Computed values

We ran AK13 on Ba2 Ge1 Si1 Sr2 in P4̄m2 (remark: doubtful) and found that its mean electron effective mass is 1.76 m_e.
When Ca1 F4 Sr1 in P4/mmm is calculated with DFT-PBEsol, the mean electron effective mass is 0.54 m_e.
When R-diniobium pentoxide ((100)-plane biaxial strain: +1.5%, cell clamped out of plane) is calculated with r²SCAN+rVV10, the mean electron effective mass is 0.73 m_e. In the lab, unstrained Nb2O5 (phase not stated) shows an electron mass of 3 m_e (density-of-states).
When 1T-hafnium(IV) selenide in P3̄m1 (+1.5% strain applied along the [0001] axis) is calculated with GLLB-SC, the mean electron effective mass is 0.51 m_e.
When Fe1 Li1 Nb1 Sn1 in F4̄3m is calculated with LDA (VWN), the mean electron effective mass is 0.41 m_e.
We ran vdW-DF3-opt2 on indium gallium zinc oxide (InGaZnO₄) in R3m ((112̄0) biaxial strain, ε = +3%) and found that its mean electron effective mass is 0.17 m_e. Measurements on unstrained InGaZnO4 (amorphous) find an electron mass of 0.34 m_e.
We ran DFT-PBEsol on Bi1 O6 P1 Pb1 in P312 and found that its mean electron effective mass is 0.32 m_e.
When CH₂ClI in Pna2₁ is calculated with r²SCAN+D3(BJ), the mean electron effective mass is 1.37 m_e.
When Al1 Au1 O2 in Pna2₁ (lattice fixed to that of AgAlO₂) is calculated with TM, the mean electron effective mass is 0.75 m_e.
When Sn2HfGeO6 in R3 is calculated with rev-vdW-DF2, the mean electron effective mass is 0.93 m_e.
We ran HISS+SOC on Br1 Cs2 I5 K4 in Amm2 and found that its mean electron effective mass is 0.36 m_e.
We ran DFT-PBEsol on Ba2 Bi1 O6 Sc1 in R3̄ and found that its mean electron effective mass is 0.54 m_e.
We ran rVV10 on C₁₄H₁₄Cl₂N₂O₄Pt in C2/c (at p = 3 GPa) and found that its mean electron effective mass is 3.35 m_e.
When Mg1 Se2 in Pa3̄ (lattice fixed to that of MgTe₂) is calculated with DFT-PBEsol, the mean electron effective mass is 0.62 m_e.
When Ag2 Mg1 Se4 Ti1 in I4̄ is calculated with HSE12s (remark: doubtful), the mean electron effective mass is 0.99 m_e.
When Cu2 S3 Zr1 in P2₁/m is calculated with rVV10, the mean electron effective mass is 0.73 m_e.
When magnesium hexafluorogermanate (MgGeF₆) in P3̄1c is calculated with DFT-PBEsol, the mean electron effective mass is 0.62 m_e.
When La3 Nb1 O7 in Pnma ((100) biaxial strain, ε = +2.4%) is calculated with HISS (remark: doubtful), the mean electron effective mass is 1.56 m_e.
When carbon dioxide phase III is calculated with r²SCAN-L, the mean electron effective mass is 0.74 m_e.
We ran GLLB-SC on Al2 Mg2 Se5 in P3̄m1 (at p = 2 GPa) (remark: doubtful: the result may have an error that comes from the set-up or the analysis) and found that its mean electron effective mass is 0.39 m_e.
We ran DFT-PBEsol on Cd5HgSTe5 in Pmm2 and found that its mean electron effective mass is 0.04 m_e.
When B2S2O9 in C2 is calculated with PBEsol+D3(BJ), the mean electron effective mass is 0.92 m_e.
When H2 Hf1 S2 in C2/m (lattice fixed to that of HfH₂Se₂) is calculated with DFT (LDA) (remark: doubtful), the mean electron effective mass is 0.71 m_e.
We ran DFT-r2SCAN on Ge1 S4 Se6 Sn4 in P3m1 (remark: doubtful: the gap is so narrow that the bands may be inverted) and found that its mean electron effective mass is 0.53 m_e.
When tetragonal bismuth(III) oxybromide in P4/nmm is calculated with PBEsol+D3(BJ), the mean electron effective mass is 0.35 m_e.
We ran DFT (LDA) on Cs1 Na2 P1 in Fm3̄m and found that its mean electron effective mass is 0.30 m_e.
When lead metastannate (PbSnO₃) in Pm3̄m (lattice fixed to that of PbTiO₃) is calculated with DFT-PBEsol, the mean electron effective mass is 0.31 m_e.
We ran DFT-PBEsol on rock salt potassium fluoride and found that its mean electron effective mass is 0.54 m_e.
We ran rev-vdW-DF2 on Mg3 O6 Sn2 Zn1 in P4mm (at p = 6 GPa) and found that its mean electron effective mass is 0.29 m_e.
We ran DFT-r2SCAN on AlIn5P4Sb2 in Cm and found that its mean electron effective mass is 0.07 m_e.
When Ca2Hf7O16 in R-3 is calculated with DFT-r2SCAN, the mean electron effective mass is 2.62 m_e.
We ran DFT-r2SCAN on Ga2AlAs3 in Cmc21 and found that its mean electron effective mass is 0.09 m_e.